{"formula": "Dy2Mn2BeB7", "sg": "#26", "case": "double counting: fixed, bands: r2scan, kelvin: 600", "xc": "r²SCAN+DMFT at 600 K with a fixed double counting, paramagnetic, with an assumed rate for phonons", "resistivity at 600 K by DMFT [μΩ cm]": 314}
{"formula": "Sc3MnCo4Ru4Al4", "sg": "P-43m", "case": "double counting: fixed, bands: r2scan, kelvin: 600", "xc": "r²SCAN+DMFT at 600 K with a fixed double counting, paramagnetic, with an assumed rate for phonons", "remark": "with mostly assumed scattering", "resistivity at 600 K by DMFT [μΩ cm]": 52, "Seebeck coefficient at 600 K by DMFT [μV/K]": -5}